Relaxed structures from a DFT study of these cases:
- interstitial S in IrSi (Pnma)
- a neutral Ir vacancy in IrSi (Pnma)
- S trapped at a vacancy of Ir in IrSi (Pnma)
- a neutral Si vacancy in IrSi (Pnma)
- S trapped at a vacancy of Si in IrSi (Pnma)
- S migration by the interstitial mechanism in IrSi (Pnma); on the way S takes a site of Si and pushes that atom out

They can include metastable forms, forms that only their symmetry keeps from distorting, and reference structures, such as a clean host or a free molecule. Many lattices were held, and may come from another functional. Learned potentials proposed many of the starting structures, and made any amorphous part.

A supercell (48 Ir, 1 S and 48 Si atoms), relaxed in r2SCAN:
97
Lattice="0 9.7849 6.2728 0 -9.7849 6.2728 11.097 0 6.2728" pbc="T T T"
Ir 0.05 0.832 1.316
Ir 0.027 -2.445 1.586
Si 1.103 3.958 3.425
Si 1.043 0.823 3.533
Si 1.004 -2.446 3.76
Ir 2.768 -4.094 4.414
Ir 2.768 -0.798 4.414
Ir 2.785 2.431 4.411
Ir -0.001 5.344 4.931
Ir 5.533 -0.797 4.986
Ir 5.534 2.435 4.984
Ir 0 -4.219 5.073
Ir 0 -0.673 5.073
Si 3.807 4.079 5.848
Si 3.799 -5.702 5.869
Si 3.782 -2.446 5.853
Si 3.799 0.81 5.869
Si 9.333 0.9 5.96
Si 1.8 -7.346 6.631
Si 1.8 2.454 6.632
Si 1.78 -4.098 6.701
Si 1.78 -0.793 6.7
Si 7.252 -0.696 6.741
Si 7.294 2.458 6.65
Si 1.842 5.63 6.702
Ir 0.035 -5.803 7.547
Ir 0.036 0.911 7.547
Ir 5.567 4.074 7.538
Ir 5.569 -5.754 7.566
Ir 5.519 -2.445 7.566
Ir 5.569 0.862 7.566
Ir 0.05 4.061 7.589
Ir 8.284 -2.447 8.025
Ir 2.821 -8.898 8.127
Ir 2.832 -5.754 8.099
Ir 2.764 -2.445 8.093
Ir 2.832 0.862 8.099
Ir 2.821 4.008 8.127
Ir 8.336 4.01 8.107
Ir 2.76 7.339 8.103
Ir 8.351 0.883 8.169
Si 4.566 -7.349 9.026
Si 4.553 -4.078 9.005
Si 4.553 -0.813 9.005
Si 10.093 2.44 9.044
Si 4.565 2.458 9.025
Si 4.53 5.708 8.996
Si 4.53 8.97 8.996
Si 10.088 -4.128 9.076
Si 10.087 -0.764 9.075
Si 1.102 0.936 9.698
Si 6.506 -8.938 9.766
Si 6.543 -5.694 9.837
Si 1.058 -2.446 9.813
Si 6.577 -2.446 9.773
Si 6.543 0.803 9.836
Si 6.506 4.047 9.766
Si 1.043 4.071 9.806
Si 6.555 7.339 9.812
Ir 8.275 5.421 10.637
Ir 8.275 9.258 10.637
Ir 8.299 -7.329 10.706
Ir 2.773 -4.054 10.698
Ir 8.324 -4.055 10.707
Ir 2.773 -0.837 10.698
Ir 8.324 -0.836 10.707
Ir 8.299 2.438 10.706
Ir 2.785 2.462 10.683
Ir 11.094 -7.37 11.261
Ir 5.553 -4.034 11.261
Ir 5.553 -0.857 11.261
Ir 5.534 2.459 11.256
Ir 11.094 2.479 11.262
Ir 5.533 5.691 11.258
Si 8.521 7.339 11.87
S 10.572 7.339 11.995
Si 3.808 0.815 12.121
Si 9.308 -5.718 12.164
Si 3.781 -2.446 12.162
Si 9.382 -2.446 12.158
Si 9.308 0.826 12.164
Si 9.333 3.993 12.232
Si 7.294 2.436 12.924
Si 7.329 -4.074 12.975
Si 7.33 -0.818 12.975
Si 1.842 -0.736 12.976
Si 7.251 5.589 13.013
Ir 5.554 -2.445 13.845
Ir 5.567 0.819 13.811
Ir 11.076 -2.445 13.91
Ir 8.327 -2.446 14.447
Ir 8.336 0.883 14.38
Ir 8.351 4.012 14.442
Si 10.076 -4.158 15.233
Si 10.076 -0.733 15.234
Si 10.093 2.453 15.316
Ir 11.096 -0.45 17.477

A supercell (47 Ir, 1 S and 48 Si atoms), relaxed in r2SCAN:
96
Lattice="0 9.7849 6.2728 0 -9.7849 6.2728 11.097 0 6.2728" pbc="T T T"
Si 1.031 -2.505 3.543
Si 1.031 4.135 3.543
Si 1.169 0.815 3.716
Ir 2.778 -4.116 4.431
Ir 2.794 -0.92 4.429
Ir 2.794 2.549 4.429
Ir 0.002 -4.138 4.991
Ir 0.02 -0.865 4.971
Ir 5.547 -0.885 4.981
Ir 0.02 2.495 4.971
Ir 5.547 2.515 4.981
Ir 0.002 5.767 4.991
Si 3.773 0.815 5.813
Si 3.78 -5.745 5.885
Si 3.796 -2.49 5.899
Si 3.796 4.12 5.899
Si 1.749 -7.325 6.708
Si 1.798 -4.081 6.662
Si 7.3 -0.871 6.659
Si 1.787 -0.828 6.671
Si 1.787 2.458 6.672
Si 7.299 2.5 6.659
Si 1.797 5.711 6.662
Ir 5.565 -5.711 7.545
Ir 5.501 0.815 7.542
Ir 0.037 -5.601 7.56
Ir 0.025 -2.452 7.559
Ir 5.566 -2.456 7.562
Ir 0.025 4.082 7.559
Ir 5.566 4.086 7.562
Ir 0.037 7.231 7.559
S 10.591 0.815 7.939
Ir 8.244 0.815 7.983
Ir 2.804 -5.696 8.137
Ir 2.798 -2.463 8.127
Ir 8.341 -2.495 8.136
Ir 2.74 0.815 8.102
Ir 2.798 4.093 8.127
Ir 8.341 4.125 8.136
Ir 2.804 7.326 8.137
Ir 2.735 -8.971 8.154
Si 4.558 -7.334 9.015
Si 4.546 -4.078 9.009
Si 10.089 -4.128 9.048
Si 4.527 -0.806 9.001
Si 4.527 2.436 9.001
Si 4.546 5.708 9.008
Si 4.558 8.963 9.015
Si 10.103 -1.004 9.063
Si 10.103 2.634 9.062
Si 6.539 -5.669 9.771
Si 1.038 -2.428 9.798
Si 6.547 -2.431 9.807
Si 0.973 0.815 9.827
Si 6.55 0.815 9.778
Si 1.038 4.058 9.798
Si 6.547 4.061 9.806
Si 6.539 7.299 9.772
Si 6.576 -8.97 9.873
Ir 8.304 -7.162 10.656
Ir 8.31 -4.084 10.7
Ir 2.778 -4.039 10.704
Ir 2.752 -0.794 10.701
Ir 8.32 -0.826 10.686
Ir 2.751 2.423 10.701
Ir 8.32 2.456 10.686
Ir 8.31 5.713 10.7
Ir 8.304 8.792 10.657
Ir 11.064 -7.307 11.29
Ir 5.536 -4.063 11.253
Ir 5.542 -0.795 11.258
Ir 5.542 2.425 11.258
Ir 5.536 5.692 11.253
Si 9.175 -8.97 11.912
Si 9.333 -2.459 12.148
Si 9.337 0.815 12.126
Si 9.333 4.089 12.149
Si 9.351 -5.68 12.193
Si 3.78 -2.41 12.158
Si 3.774 0.815 12.184
Si 9.351 7.309 12.193
Si 7.304 -4.071 12.919
Si 7.303 5.701 12.92
Si 1.749 -0.83 12.98
Si 7.322 -0.815 12.954
Si 7.322 2.445 12.954
Ir 5.565 -2.444 13.818
Ir 11.077 0.814 13.823
Ir 5.55 0.815 13.854
Ir 8.336 -2.489 14.372
Ir 8.313 0.814 14.425
Ir 8.336 4.119 14.372
Si 10.089 -4.027 15.321
Si 10.067 -0.815 15.262
Si 10.067 2.445 15.261
Ir 11.064 -0.849 17.562

A supercell (47 Ir, 1 S and 48 Si atoms), relaxed in r2SCAN:
96
Lattice="0 9.7849 6.2728 0 -9.7849 6.2728 11.097 0 6.2728" pbc="T T T"
S 0.309 0.816 1.924
Si 1.007 -2.516 3.486
Si 1.006 4.145 3.485
Si 1.117 0.815 4.02
Ir 2.782 -4.083 4.418
Ir 2.762 -0.956 4.402
Ir 2.761 2.587 4.403
Ir 5.526 -0.82 4.977
Ir 5.525 2.45 4.977
Si 3.737 0.815 5.796
Si 3.82 -5.689 5.876
Si 3.818 -2.483 5.905
Si 9.41 0.815 5.931
Si 3.818 4.114 5.906
Si 1.811 -7.211 6.647
Si 1.764 -4.054 6.626
Si 1.764 5.685 6.626
Si 1.776 -0.863 6.692
Si 7.303 -0.774 6.662
Si 7.303 2.403 6.662
Si 1.776 2.492 6.694
Ir 0.017 -5.604 7.537
Ir 5.523 0.814 7.534
Ir 0.017 7.233 7.536
Ir 5.575 -5.725 7.558
Ir 0.001 -2.473 7.582
Ir 5.575 -2.402 7.576
Ir 5.575 4.032 7.576
Ir 0.002 4.103 7.582
Ir 2.64 -8.972 8.059
Ir 2.809 -5.613 8.117
Ir 2.8 -2.498 8.119
Ir 8.334 -2.385 8.126
Ir 2.75 0.813 8.095
Ir 8.36 0.815 8.14
Ir 8.334 4.014 8.126
Ir 2.8 4.13 8.119
Ir 2.809 7.243 8.117
Si 4.519 -7.319 9.002
Si 4.592 -4.068 9.014
Si 10.037 -4.096 9.029
Si 10.115 -0.861 8.997
Si 4.533 -0.799 9.012
Si 4.532 2.428 9.011
Si 10.115 2.491 8.998
Si 4.593 5.698 9.013
Si 4.519 8.95 9.002
Si 6.52 -8.97 9.787
Si 6.56 -5.726 9.812
Si 1.016 -2.465 9.788
Si 6.561 -2.432 9.832
Si 1.012 0.815 9.835
Si 6.559 0.815 9.792
Si 1.017 4.094 9.787
Si 6.561 4.062 9.831
Si 6.56 7.356 9.813
Ir 8.307 -7.412 10.693
Ir 2.782 -4.072 10.691
Ir 8.303 -4.109 10.714
Ir 2.758 -0.885 10.67
Ir 8.32 -0.81 10.701
Ir 8.32 2.441 10.701
Ir 2.758 2.515 10.67
Ir 8.302 5.737 10.713
Ir 8.308 9.043 10.693
Ir 11.072 5.733 11.25
Ir 11.089 -7.317 11.301
Ir 5.559 -4.092 11.275
Ir 11.072 -4.105 11.25
Ir 11.091 -1.006 11.299
Ir 5.529 -0.785 11.262
Ir 5.529 2.415 11.262
Ir 11.091 2.636 11.3
Ir 5.558 5.72 11.274
Si 9.316 -5.755 12.15
Si 3.821 -2.466 12.149
Si 3.717 0.815 12.109
Si 9.38 0.815 12.113
Si 9.316 7.384 12.149
Si 9.286 -2.471 12.165
Si 9.287 4.101 12.165
Si 1.81 -0.946 12.919
Si 7.311 -0.802 12.926
Si 7.311 2.433 12.927
Si 7.325 -4.097 12.986
Si 7.325 5.727 12.985
Ir 5.575 -2.429 13.831
Ir 5.478 0.815 13.845
Ir 11.093 0.813 13.816
Ir 8.325 -2.413 14.408
Ir 8.302 0.815 14.37
Ir 8.325 4.044 14.407
Si 10.037 -4.059 15.301
Si 10.082 -0.797 15.28
Si 10.082 2.426 15.278
Ir 11.089 -0.837 17.574

A supercell (48 Ir, 1 S and 47 Si atoms), relaxed in r2SCAN:
96
Lattice="0 9.7849 6.2728 0 -9.7849 6.2728 11.097 0 6.2728" pbc="T T T"
Ir 0.008 0.803 1.275
Si 1.008 -2.464 3.524
Si 1.007 0.752 3.514
S 0.958 4.076 3.585
Ir 2.771 -4.082 4.43
Ir 2.77 -0.853 4.422
Ir 2.778 2.381 4.451
Ir 5.543 -0.821 4.984
Ir 0.014 2.373 4.959
Ir 5.546 2.439 4.986
Ir 0.015 5.782 4.961
Si 3.763 4.077 5.845
Si 3.772 -5.709 5.889
Si 3.791 -2.459 5.882
Si 3.788 0.786 5.87
Si 9.318 0.815 5.862
Si 1.763 -7.363 6.672
Si 1.766 -4.056 6.675
Si 1.772 -0.819 6.661
Si 7.315 -0.836 6.655
Si 1.773 2.439 6.683
Si 7.315 2.438 6.68
Si 1.773 5.714 6.685
Ir 0.008 -2.434 7.548
Ir 0.006 0.834 7.549
Ir 0.008 4.074 7.524
Ir 5.548 4.076 7.549
Ir 0.006 7.322 7.549
Ir 5.529 -5.708 7.578
Ir 5.558 -2.453 7.56
Ir 5.556 0.801 7.558
Ir 2.785 -8.98 8.132
Ir 2.748 -5.713 8.129
Ir 8.331 -2.46 8.117
Ir 2.785 -2.434 8.133
Ir 2.781 0.805 8.112
Ir 8.321 0.777 8.116
Ir 2.778 4.075 8.118
Ir 8.327 4.077 8.125
Ir 2.78 7.351 8.113
Si 4.54 -7.348 9.022
Si 4.539 -4.068 9.021
Si 10.084 -4.089 9.003
Si 4.547 -0.819 9.014
Si 10.085 -0.838 9.001
Si 4.541 2.443 8.999
Si 10.019 2.38 8.968
Si 4.54 5.711 8.999
Si 4.547 8.973 9.015
Si 6.565 -8.97 9.813
Si 6.55 -5.708 9.819
Si 1.007 -2.384 9.787
Si 6.564 -2.447 9.812
Si 1.007 0.833 9.796
Si 6.549 0.818 9.807
Si 1.014 4.077 9.798
Si 6.545 4.077 9.792
Si 6.548 7.335 9.807
Ir 8.32 -7.317 10.705
Ir 8.32 -4.099 10.704
Ir 2.777 -4.011 10.724
Ir 2.77 -0.778 10.695
Ir 8.319 -0.809 10.692
Ir 2.771 2.449 10.703
Ir 8.323 2.462 10.69
Ir 8.323 5.692 10.69
Ir 8.319 8.961 10.692
Ir 11.092 -0.838 11.249
Ir 11.093 -7.323 11.257
Ir 5.545 -4.07 11.259
Ir 11.094 -4.094 11.258
Ir 5.543 -0.811 11.257
Ir 5.544 2.461 11.257
Ir 5.544 5.692 11.256
Si 3.787 -2.417 12.144
Si 9.319 -2.447 12.135
Si 9.331 0.825 12.133
Si 9.332 4.077 12.141
Si 9.332 7.329 12.134
Si 9.34 -5.708 12.172
Si 3.792 0.826 12.154
Si 1.772 -0.811 12.933
Si 7.315 -0.796 12.928
Si 7.312 2.451 12.939
Si 7.311 5.702 12.939
Si 7.314 -4.07 12.952
Ir 5.556 -2.432 13.831
Ir 5.559 0.821 13.834
Ir 11.089 -5.709 13.881
Ir 8.321 -2.409 14.389
Ir 8.331 0.828 14.39
Ir 8.32 4.077 14.391
Si 10.02 -4.012 15.241
Si 10.086 -0.793 15.273
Si 10.082 2.457 15.278
Ir 11.092 -0.793 17.521
